DFT results

TiPtSiGe (P21), 2 + 2 superlattice by GGA-PBEsol (remark: doubtful: differences from other cells or methods may come from unequal k-meshes, smearings or other settings) → density of states within about 0.4 eV of the Fermi energy 0.440 states/eV per atom